- intermetallic LaScNi2Bi2 (#115): DFT (r2SCAN) magnetic moment 0.00 μB/atom
- KBaHfTaO6 (#129): DFT (r2SCAN) magnetic moment 0.00 μB/atom
- NaCaFe6Ti7TaO24 (#146): r2SCAN+U (remark: the magnetic order is undecided) magnetic moment 0.00 μB/atom
- ZnSe2O5 (Pbcn): r2SCAN+rVV10 magnetic moment 0.00 μB/atom
- YRhB2O6 (#15): DFT (r2SCAN) magnetic moment 0.00 μB/atom
- Sr7CaIr2O12 (R32): DFT (r2SCAN) magnetic moment 0.09 μB/atom
- Rb2ThSe3 (rubidium thorium selenide) (#12): r2SCAN+rVV10 magnetic moment 0.00 μB/atom
- HfZr3Tl2C2 (P3m1): DFT (r2SCAN) magnetic moment 0.00 μB/atom